Calculated properties

UBa2S6 [P42/nmc] | r2SCAN+rVV10 shifted to the HSE06 gap | refractive index at 589 nm (across c): 2.76 | refractive index at 589 nm (along c): 2.41
Y<sub>2</sub>Rh<sub>3</sub>Ga [R-3m, #166] | r2SCAN | reflectance (450 nm): 61 % | reflectance (550 nm): 58 % | reflectance (633 nm): 58 % | reflectance (650 nm): 59 %
C<sub>8</sub>H<sub>9</sub>NO<sub>2</sub>S [P-1, #2] | r2SCAN+rVV10 | formation energy: -0.27 eV per atom
Ba2ZnGa4Si3 [P-4m2] | r2SCAN | quadrupole coupling size (Zn): 11.1 MHz | highest NQR line (Zn): 3.34 MHz